First-principles data

In5GaN5As (space group Cm), +1% biaxial strain in the (001) plane
functional: DFT (LDA)
calculated energy band gap: 0.0 eV

V4Zn4Co (space group #139)
functional: DFT-r2SCAN
volume: 13 Å^3/atom

InGa3Sb3As (space group R3m), -3% uniaxial strain along [11-20], other dimensions held
functional: DFT-PBEsol
calculated energy band gap: 0.0 eV

B11 TiCu
functional: MS1
calculated energy band gap: 0.0 eV

Ca2MgTl4Al2 (space group #2), 67% unlike-species pairs, P-1 ordering
functional: BEEF-vdW
remark: doubtful: it includes the strain energy of another functional's geometry
E_f: 0.0 eV/atom

ordered Sn0.375Ge0.25Si0.375 (space group #156)
functional: MACE-MPA-0 (machine-learned potential)
min. optical phonon freq. at Γ (imag. as negative): 43.09 cm⁻¹

MnGe2 (space group #140)
functional: rVV10
DOS within ~0.2 eV of E_F: 0.590 states/eV per atom
degree of spin polarisation around E_F: -12.13 %
maximum spin magnetic moment on a single atom: 1.762 Bohr magnetons
magneto-crystalline anisotropy energy per atom (positive values indicate an easy axis): -0.058 meV per atom
magnetocrystalline anisotropy energy per unit volume (positive values favor an easy axis): -0.609 MJ/m³
orbital magnetic moment of the most magnetic element: 0.028 Bohr magnetons

Fe2CoAlC (space group #123)
functional: DFT-PBEsol
volume: 10 Å^3/atom

HgSnSe (space group R3m)
functional: DFT-r2SCAN
electron effective mass m*: 0.58 m0

Na4BaAs2 (space group #166), +3% equibiaxial strain in (10-10), other strain components zero
functional: SevenNet-0 (machine-learned potential)
E_strain: 7.620 meV per atom
mean in-plane stress (negative in compression): 1.344 GPa

LaCoGaSi (space group #63)
functional: PBEsol+DMFT
calculated energy band gap: 0.0 eV

Hf3Te2 (space group #139), +1.2% biaxial strain parallel to (001)
functional: HSE12
DOS within ~0.2 eV of E_F: 0.283 states/eV per atom

ordered BaPdSe0.5S1.5 (space group #46)
functional: DFT-r2SCAN
D_calc: 5.173 g/cm³
mean distance to the closest neighbouring atom: 2.580 Å
lattice parameter a: 11.41 Å
b: 6.911 Å
cell length c: 10.79 Å

ordered Ga0.6Al0.4P0.8As0.2 (space group #160)
functional: optPBE-vdW
hole conductivity effective mass (directional harmonic mean): 0.226 m0

ordered Mg0.5Cd0.25Hg0.25Se (space group #121)
functional: DFT (LDA)
remark: without LO-TO splitting
highest optical phonon frequency at Γ: 292 cm⁻¹

Pd2CdAuZn (space group #63)
functional: DFT-PBEsol
min. optical phonon freq. at Γ (imag. as negative): 59.16 cm⁻¹